Calculated properties

free-standing (111) slab of polar orthorhombic (Pca21) HfO2 with 5 cation layers, polar axis [001], NH3-covered surfaces (1 NH3/45 Å² each) / r2SCAN+rVV10 (remark: not checked against measurements) / average metal–oxygen bond distance for O bonded to 4 cations at the negatively poled surface 2.19 Å / average Bader charge of O bonded to 4 cations at the negative polar face -1.33 e
a free-standing (001) film of 2 cation layers cut from polar orthorhombic (Pca21) ZrO2, polar axis c, with 1 × (F⁻ added on the positive face and O replaced by F on the negative face) per 27 Å² cell, faces named by its polarization as cut / r2SCAN+rVV10 (remark: not checked against measurements; the film left that phase as it relaxed, and what it became depends on the search) / average metal–oxygen bond distance for O bonded to 4 cations at the negatively poled surface 2.23 Å / average Bader charge of O bonded to 4 cations at the negative polar face -1.36 e